Within PBE0-D3(BJ)/SMD//B3LYP-D4, the aqueous-phase reaction of HF with Si(SiH3)2(OH)-SiH3 (Si cluster model) that breaks the Si-Si bond (4 further explicit waters, etchant at 1 mol/L, associative path) (remark: this method missed its lab check) is found to have a Gibbs energy of the reactant complex relative to the separated reactants (25 °C) of 19.8 kJ/mol, a Gibbs energy of the first transition state relative to the separated reactants (Si-F forms, 25 °C) of 71.5 kJ/mol, a Gibbs energy of the first intermediate relative to the separated reactants (adduct, 25 °C) of 63.8 kJ/mol, a Gibbs energy of the second transition state relative to the separated reactants (Si-Si breaks, 25 °C) of 94.5 kJ/mol, a Gibbs energy of the second intermediate relative to the separated reactants (with the bond broken and a new group on the center, 25 °C) of 83.6 kJ/mol and a Gibbs energy of the third transition state relative to the separated reactants (H transfer, 25 °C) of 83.4 kJ/mol.

the combined attack of H3PO4 and H3O⁺ on a Si(OH)2F-OSi(OH)3 cluster representing SiO2 with Si–O bond rupture in aqueous medium (3 further explicit waters, etchant at 1 mol/L, its parts already together, associative path) was studied in ωB97M-V/C-PCM//B3LYP-D4 (remark: this method missed its lab check), where its Gibbs energy of the reactant complex relative to the separated reactants (25 °C) equals 5.6 kJ/mol, its Gibbs energy of the first transition state relative to the separated reactants (Si-O forms, 25 °C) equals 46.4 kJ/mol, its Gibbs energy of the first intermediate relative to the separated reactants (adduct, 25 °C) equals 39.7 kJ/mol, its Gibbs energy of the second transition state relative to the separated reactants (H transfer, 25 °C) equals 62.4 kJ/mol, its Gibbs energy of the second intermediate relative to the separated reactants (adduct, 25 °C) equals 49.3 kJ/mol and its Gibbs energy of the third transition state relative to the separated reactants (Si-O breaks, 25 °C) equals 50.3 kJ/mol.

Within r2SCAN-D4/SMD//B3LYP-D4, Si-H bond cleavage in SiH(GeH3)2-H (SiGe cluster model) by aqueous HF (3 further explicit waters, etchant at 1 mol/L, associative path) (remark: this method missed its lab check) is found to have a Gibbs energy of the reactant complex relative to the separated reactants (25 °C) of 28.6 kJ/mol, a Gibbs energy of the intermediate relative to the separated reactants (adduct, 25 °C) of 71.2 kJ/mol, a Gibbs energy of the second transition state relative to the separated reactants (Si-H breaks and H transfer, 25 °C) of 72.7 kJ/mol and a Gibbs energy of the product complex relative to the separated reactants (25 °C) of -26.8 kJ/mol.

Si-Si bond oxidation by Br2 in water (silicon cluster model Si(SiH3)F2-SiH3) (3 further explicit waters, etchant at 1 mol/L, one-step oxidation) was studied in r2SCAN-D4/SMD//B3LYP-D4 (remark: this method missed its lab check), where its Gibbs energy of the reactant complex relative to the separated reactants (25 °C) equals 26.0 kJ/mol, its Gibbs energy of the transition state relative to the separated reactants (Si-O forms, Si-Br forms, Si-Si breaks, Br-Br breaks and H transfer, 25 °C) equals 63.5 kJ/mol and its Gibbs energy of the product complex relative to the separated reactants (25 °C) equals -325.1 kJ/mol.

Y-O bond scission by aqueous OH⁻ in Y(OH)2(H2O)-OSi(OH)3 (a model cluster for Y silicate) (3 further explicit waters, etchant at 1 mol/L, hydrolysis) was studied in LC-ωPBE-D3(BJ)/SMD//B3LYP-D4 (remark: this method missed its lab check; includes the metal's uptake of water; the metal may hold too few waters; forms with a further bridge, which can be much lower, were left out), where its Gibbs energy of the reactant complex relative to the separated reactants (25 °C) equals -49.4 kJ/mol, its Gibbs energy of the transition state relative to the separated reactants (Y-O breaks, 25 °C) equals -16.4 kJ/mol and its Gibbs energy of the product complex relative to the separated reactants (25 °C) equals -19.2 kJ/mol.

the aqueous cleavage of the Ga-N bond of Ga(OH)2(H2O)-NHGa(OH)2(H2O) (a cluster model of GaN) by H2O2 (keeping its O-O bond) (3 further explicit waters, etchant at 1 mol/L, a path on which the metal first binds the new group) was studied in PBE0-D3(BJ)/SMD//B3LYP-D4 (remark: this method missed its lab check; includes the metal's uptake of water; the metal may hold too few waters; forms with a further bridge, which can be much lower, were left out), where its Gibbs energy of the reactant complex relative to the separated reactants (25 °C) equals -14.7 kJ/mol, its Gibbs energy of the first transition state relative to the separated reactants (Ga-O forms and H transfer, 25 °C) equals 28.0 kJ/mol, its Gibbs energy of the intermediate relative to the separated reactants (with the bond whole and a new group other than water on the metal, 25 °C) equals -7.8 kJ/mol, its Gibbs energy of the second transition state relative to the separated reactants (Ga-N breaks, 25 °C) equals 62.7 kJ/mol and its Gibbs energy of the product complex relative to the separated reactants (25 °C) equals -16.9 kJ/mol.

the aqueous oxidation of the In-N bond of InCl2(H2O)-NH2 (a cluster model of InN) by Br2 (3 further explicit waters, etchant at 1 mol/L) was studied in PBE0-D3(BJ)/SMD//B3LYP-D4 (remark: this method missed its lab check; includes the metal's uptake of water; the metal may hold too few waters), where its Gibbs energy of the reactant complex relative to the separated reactants (25 °C) equals 14.4 kJ/mol and its Gibbs energy of the product complex relative to the separated reactants (25 °C) equals -33.9 kJ/mol.

the aqueous cleavage of the Ge-Si bond of GeH(SiH3)(OH)-SiH3 (a cluster model of SiGe) by HF2⁻ (3 further explicit waters, etchant at 1 mol/L, direct path with no adduct) was studied in ωB97M-V/SMD//B3LYP-D4 (remark: this method missed its lab check), where its Gibbs energy of the reactant complex relative to the separated reactants (25 °C) equals 18.8 kJ/mol, its Gibbs energy of the transition state relative to the separated reactants (Ge-F forms, Ge-Si breaks and H transfer, 25 °C) equals 139.2 kJ/mol and its Gibbs energy of the product complex relative to the separated reactants (25 °C) equals -15.8 kJ/mol.

the aqueous reaction in which a water molecule, assisted by HF, cleaves the Si-F bond of Si(OH)F2-F (3 further explicit waters, etchant at 1 mol/L, associative path) was studied in ωB97M-V/C-PCM//B3LYP-D4 (remark: this method missed its lab check), where its Gibbs energy of the reactant complex relative to the separated reactants (25 °C) equals 39.1 kJ/mol, its Gibbs energy of the first intermediate relative to the separated reactants (adduct, 25 °C) equals 20.2 kJ/mol, its Gibbs energy of the second intermediate relative to the separated reactants (adduct, 25 °C) equals 25.8 kJ/mol, its Gibbs energy of the third transition state relative to the separated reactants (Si-F breaks and 3 H transfers, 25 °C) equals 55.6 kJ/mol and its Gibbs energy of the product complex relative to the separated reactants (25 °C) equals 28.7 kJ/mol.

the aqueous cleavage of the Ge-H bond of GeH(GeH3)2-H (a cluster model of germanium) by water (helped by HF) (3 further explicit waters, etchant at 1 mol/L, direct path with no adduct) was studied in ωB97M-V/SMD//B3LYP-D4 (remark: this method missed its lab check), where its Gibbs energy of the reactant complex relative to the separated reactants (25 °C) equals 25.6 kJ/mol, its Gibbs energy of the transition state relative to the separated reactants (Ge-O forms, Ge-H breaks and H transfer, 25 °C) equals 152.4 kJ/mol and its Gibbs energy of the product complex relative to the separated reactants (25 °C) equals 21.4 kJ/mol.

the aqueous cleavage of the Si-O bond of Si(OH)2-O in the ring Si(OH)2O(SiH2O)2 (a cluster model of strained SiO2) by acid hydrolysis with H3O⁺ (3 further explicit waters, etchant at 1 mol/L, associative path) was studied in PBE0-D3(BJ)/SMD//B3LYP-D4 (remark: this method missed its lab check; probably too high, as the hydronium must stay beside the bond), where its Gibbs energy of the reactant complex relative to the separated reactants (25 °C) equals 26.7 kJ/mol, its Gibbs energy of the first intermediate relative to the separated reactants (adduct, 25 °C) equals 70.9 kJ/mol, its Gibbs energy of the second intermediate relative to the separated reactants (adduct, 25 °C) equals 94.9 kJ/mol and its Gibbs energy of the product complex relative to the separated reactants (25 °C) equals 30.3 kJ/mol.

Within ωB97M-V/SMD//B3LYP-D4, the aqueous oxidation of the Ge-H bond of GeH(GeH3)2-H (a cluster model of germanium) by HO2⁻ (no further explicit waters, etchant at 1 mol/L, one-step oxidation) (remark: this method missed its lab check; with so few waters the separated reactants lie too high, so the etchant seems too reactive) is found to have a Gibbs energy of the reactant complex relative to the separated reactants (25 °C) of 23.8 kJ/mol and a Gibbs energy of the product complex relative to the separated reactants (25 °C) of -338.5 kJ/mol.

F⁻-induced Si–C bond rupture in Si(CH2SiH3)2(OH)-CH2SiH3 (a molecular model of SiC or SiCO) in aqueous media (3 further explicit waters, etchant at 1 mol/L, associative path) was studied in ωB97M-V/SMD//B3LYP-D4 (remark: this method missed its lab check), where its Gibbs energy of the reactant complex relative to the separated reactants (25 °C) equals 22.0 kJ/mol, its Gibbs energy of the intermediate relative to the separated reactants (adduct, 25 °C) equals 64.3 kJ/mol, its Gibbs energy of the second transition state relative to the separated reactants (Si-C breaks and H transfer, 25 °C) equals 145.2 kJ/mol and its Gibbs energy of the product complex relative to the separated reactants (25 °C) equals -42.5 kJ/mol.

Within ωB97M-V/SMD//B3LYP-D4, aq. H2O2 oxidation of SiHF2-GeH3 (Si-Ge bond, SiGe cluster model) (3 further explicit waters, etchant at 1 mol/L, multistep oxidation) (remark: this method missed its lab check) is found to have a Gibbs energy of the reactant complex relative to the separated reactants (25 °C) of 26.3 kJ/mol, a Gibbs energy of the first transition state relative to the separated reactants (Si-O forms and H transfer, 25 °C) of 32.6 kJ/mol, a Gibbs energy of the intermediate relative to the separated reactants (adduct, 25 °C) of 31.5 kJ/mol, a Gibbs energy of the second transition state relative to the separated reactants (Ge-O forms, Si-Ge breaks, O-O breaks and H transfer, 25 °C) of 62.1 kJ/mol and a Gibbs energy of the product complex relative to the separated reactants (25 °C) of -451.5 kJ/mol.

the cleavage of the Si–O bond by H2O2 (O–O bond retained) in water for the Si(OH)3-OSiH3 cluster model of SiO2 (3 further explicit waters, etchant at 1 mol/L, associative path) was studied in DLPNO-CCSD(T)/CBS//B3LYP-D4 plus ωB97M-V/SMD solvation (remark: this method missed its lab check), where its Gibbs energy of the reactant complex relative to the separated reactants (25 °C) equals 25.1 kJ/mol, its Gibbs energy of the intermediate relative to the separated reactants (adduct, 25 °C) equals 87.3 kJ/mol, its Gibbs energy of the second transition state relative to the separated reactants (Si-O breaks and H transfer, 25 °C) equals 98.2 kJ/mol and its Gibbs energy of the product complex relative to the separated reactants (25 °C) equals 52.6 kJ/mol.

Within ωB97M-V/SMD//B3LYP-D4, the aqueous cleavage of the Si-N bond of Si(NH2)3-NHSiH3 (a cluster model of silicon nitride) by water (helped by acetic acid) (3 further explicit waters, etchant at 1 mol/L, associative path) (remark: this method missed its lab check) is found to have a Gibbs energy of the reactant complex relative to the separated reactants (25 °C) of 1.6 kJ/mol, a Gibbs energy of the first transition state relative to the separated reactants (Si-O forms, 25 °C) of 25.3 kJ/mol, a Gibbs energy of the first intermediate relative to the separated reactants (adduct, 25 °C) of 1.1 kJ/mol, a Gibbs energy of the second intermediate relative to the separated reactants (adduct, 25 °C) of -6.4 kJ/mol, a Gibbs energy of the third transition state relative to the separated reactants (H transfer, 25 °C) of 11.2 kJ/mol and a Gibbs energy of the third intermediate relative to the separated reactants (adduct, 25 °C) of -26.8 kJ/mol.

the acetic acid attack in water that cleaves the Si–O bond of a Si(OSiH3)2(OH)-OSiH3 cluster used to model SiO2 (3 further explicit waters, etchant at 1 mol/L, associative path) was studied in ωB97M-V/SMD//B3LYP-D4 (remark: this method missed its lab check), where its Gibbs energy of the reactant complex relative to the separated reactants (25 °C) equals 14.9 kJ/mol, its Gibbs energy of the first intermediate relative to the separated reactants (adduct, 25 °C) equals 79.2 kJ/mol, its Gibbs energy of the second intermediate relative to the separated reactants (adduct, 25 °C) equals 74.3 kJ/mol, its Gibbs energy of the third transition state relative to the separated reactants (Si-O breaks, 25 °C) equals 77.5 kJ/mol and its Gibbs energy of the product complex relative to the separated reactants (25 °C) equals 55.7 kJ/mol.

the acidic hydrolysis of Si(SiH3)3–F (a cluster model for Si after halogen-based etching) at its Si–F bond by H3O⁺ in water (1 further explicit water, etchant at 1 mol/L, direct path with no adduct) was studied in r2SCAN-D4/SMD//B3LYP-D4 (remark: this method missed its lab check; with so few waters the separated reactants lie too high, so the etchant seems too reactive), where its Gibbs energy of the reactant complex relative to the separated reactants (25 °C) equals 35.3 kJ/mol and its Gibbs energy of the product complex relative to the separated reactants (25 °C) equals 78.7 kJ/mol.

the aqueous oxidation of the Ge-Si bond of GeH-Si at a corner of a ten-atom cage cut from silicon and capped with H, as on a (111) face, with Si elsewhere (a cluster model of SiGe) by peracetic acid (3 further explicit waters, etchant at 1 mol/L, multistep oxidation) was studied in ωB97M-V/C-PCM//B3LYP-D4 (remark: this method missed its lab check), where its Gibbs energy of the reactant complex relative to the separated reactants (25 °C) equals 35.4 kJ/mol, its Gibbs energy of the first transition state relative to the separated reactants (Si-O forms and 2 H transfers, 25 °C) equals 107.9 kJ/mol, its Gibbs energy of the intermediate relative to the separated reactants (with the bond whole, 25 °C) equals 107.6 kJ/mol, its Gibbs energy of the second transition state relative to the separated reactants (Ge-O forms, Ge-Si breaks, O-O breaks and 2 H transfers, 25 °C) equals 129.5 kJ/mol and its Gibbs energy of the product complex relative to the separated reactants (25 °C) equals -369.2 kJ/mol.

the aqueous cleavage of the Si-H bond of Si(SiH3)3-H (a cluster model of silicon) by HCl (3 further explicit waters, etchant at 1 mol/L, its parts already together, direct path with no adduct) was studied in ωB97M-V/C-PCM//B3LYP-D4 (remark: this method missed its lab check), where its Gibbs energy of the reactant complex relative to the separated reactants (25 °C) equals 35.2 kJ/mol, its Gibbs energy of the transition state relative to the separated reactants (Si-Cl forms, Si-H breaks and H transfer, 25 °C) equals 106.7 kJ/mol and its Gibbs energy of the product complex relative to the separated reactants (25 °C) equals -19.2 kJ/mol.

Si-H bond cleavage in SiH2(GeH3)-H (SiGe cluster model) by aqueous HF (3 further explicit waters, etchant at 1 mol/L, associative path) was studied in DLPNO-CCSD(T)/CBS//B3LYP-D4 plus ωB97M-V/SMD solvation (remark: this method missed its lab check), where its Gibbs energy of the reactant complex relative to the separated reactants (25 °C) equals 28.6 kJ/mol, its Gibbs energy of the intermediate relative to the separated reactants (adduct, 25 °C) equals 86.8 kJ/mol, its Gibbs energy of the second transition state relative to the separated reactants (Si-H breaks and H transfer, 25 °C) equals 93.4 kJ/mol and its Gibbs energy of the product complex relative to the separated reactants (25 °C) equals -34.8 kJ/mol.

Within PBE0-D3(BJ)/SMD//B3LYP-D4, the aqueous cleavage of the Si-N bond of Si(OPO(OH)2)(OH)2-NHSiH3 (a cluster model of nitride in phosphoric acid) by F⁻ (3 further explicit waters, etchant at 1 mol/L, associative path) (remark: this method missed its lab check) is found to have a Gibbs energy of the reactant complex relative to the separated reactants (25 °C) of -41.0 kJ/mol, a Gibbs energy of the first transition state relative to the separated reactants (Si-F forms and H transfer, 25 °C) of -4.7 kJ/mol, a Gibbs energy of the first intermediate relative to the separated reactants (adduct, 25 °C) of -39.6 kJ/mol, a Gibbs energy of the second transition state relative to the separated reactants (2 H transfers, 25 °C) of -8.1 kJ/mol, a Gibbs energy of the second intermediate relative to the separated reactants (adduct, 25 °C) of -44.3 kJ/mol and a Gibbs energy of the third transition state relative to the separated reactants (Si-N breaks, 25 °C) of -32.6 kJ/mol.

Within DLPNO-CCSD(T)/CBS//B3LYP-D4 plus ωB97M-V/SMD solvation, the aqueous-phase oxidation of GeH2(SiH3)-SiH3 (a cluster representing SiGe) at the Ge-Si bond by the HO2⁻ ion (2 further explicit waters, etchant at 1 mol/L, multistep oxidation) (remark: this method missed its lab check) is found to have a Gibbs energy of the reactant complex relative to the separated reactants (25 °C) of 31.3 kJ/mol, a Gibbs energy of the intermediate relative to the separated reactants (with the bond whole, 25 °C) of 17.2 kJ/mol, a Gibbs energy of the second transition state relative to the separated reactants (Ge-O forms, Ge-Si breaks and O-O breaks, 25 °C) of 39.7 kJ/mol and a Gibbs energy of the product complex relative to the separated reactants (25 °C) of -416.9 kJ/mol.

the aqueous cleavage of the Si-N bond of Si(OH)2-NH in the ring Si(OH)2NH(SiH2NH) (a cluster model of silicon nitride) by water (helped by H3PO4) (3 further explicit waters, etchant at 1 mol/L, associative path) was studied in ωB97M-V/C-PCM//B3LYP-D4 (remark: this method missed its lab check), where its Gibbs energy of the reactant complex relative to the separated reactants (25 °C) equals 3.5 kJ/mol, its Gibbs energy of the first transition state relative to the separated reactants (Si-O forms, 25 °C) equals 17.6 kJ/mol, its Gibbs energy of the first intermediate relative to the separated reactants (adduct, 25 °C) equals -20.7 kJ/mol, its Gibbs energy of the second intermediate relative to the separated reactants (adduct, 25 °C) equals -6.2 kJ/mol, its Gibbs energy of the second transition state relative to the separated reactants (Si-N breaks and 2 H transfers, 25 °C) equals -4.9 kJ/mol and its Gibbs energy of the product complex relative to the separated reactants (25 °C) equals -99.5 kJ/mol.